Simulation summary

crystal; symmetry; case; method; remark; surface energy [J/m²]
MoTi5; P-1; (110) surface, 10.5 Å thick film; HSEsol; doubtful: it includes the strain energy of another functional's geometry; 2.62